Calculated properties

Task: estimate the PBEsol on rescaled r2SCAN geometries result for (111) cleavage through a layer of substitutional Fe on Co sites in CoSi2 (#225) (CaF2-type structure, Fe areal density 2.05 nm⁻² or 1 per 4 in-plane primitive cells, neutral supercell, cut between layers spaced 1.53 Å, Si outermost on both faces) (remark: not checked against measurements; may be of another magnetic state).
Answer: relaxed ΔW_sep per Fe atom (bulk-to-surface E_seg, negative if embrittling) 0.01 eV, relaxed (W_sep − W_sep,pure)/W_sep,pure 0.1 % and energy per unit cross-sectional area to cleave into two relaxed surfaces 3.42 J/m²